First-principles data

* MnNi5 [Cmmm]: HISS net magnetization 1.5 Bohr magnetons per atom
* Gd₂N [R3̄m, no. 166]: r2SCAN net magnetization 5.1 Bohr magnetons per atom
* Y₂Co₂Cu [Immm, no. 71], keeping the Y₂Ir₂Cu lattice: PBEsol+SOC net magnetization 0.1 Bohr magnetons per atom
* MnFe2Co3 [P2/m]: optB88-vdW net magnetization 0.7 Bohr magnetons per atom